Task: estimate the HSE result for Mo2Co3Pt [P-6m2] (remark: doubtful).
Answer: frequency of the lowest Γ-point optical mode (negative values denote imaginary frequencies) -424.3 1/cm

Task: estimate the vdW-DF-cx result for LiYPtSn [F-43m] (remark: without LO-TO splitting).
Answer: top zone-centre optical mode 347 1/cm

Q: What does r²SCAN give for Ag2HgSnS4 [I-42m] (-1% uniaxial strain along [001])?
A: The length of lattice vector a is 5.780 Å, the c is 11.82 Å, the mass density is 5.577 g cm⁻³, the average nearest-neighbour interatomic distance is 2.474 Å, the shortest Ag–X distance (X in the first shell) is 2.541 Å and the longest Ag–neighbour distance in the first coordination sphere is 2.541 Å.
In experiments on unstrained Ag2HgSnS4 (orthorhombic), the density is 5.774 g/cm³ (calculated from lattice parameters, X-ray).

Q: What does rev-vdW-DF2 give for Mn2Co3Al [Cmmm] (+2.25% equibiaxial strain in (100))?
A: The net magnetization is 1.34 μB per atom.

Task: estimate the HSE result for PdNi2Ga [P4/mmm] (remark: doubtful: it relaxed to a cell whose proportions differ from the given one's by over 8%).
Answer: formation energy per atom -0.46 eV per atom

Task: estimate the r²SCAN result for Hf2V3Pt [R-3m] (ε_[0001] = +0.75%, uniaxial) (remark: without LO-TO splitting).
Answer: top zone-centre optical mode 325 1/cm

Task: estimate the r2SCAN+rVV10 result for L10 PdCu (remark: doubtful: it includes the strain energy of another functional's geometry).
Answer: energy relative to the CsCl-type phase 0.39 meV/atom

Task: estimate the TM result for Ti5Ru [Cmmm] (ε_[100] = +1%, uniaxial).
Answer: density of states within about 0.2 eV of the Fermi energy 1.208 states/eV per atom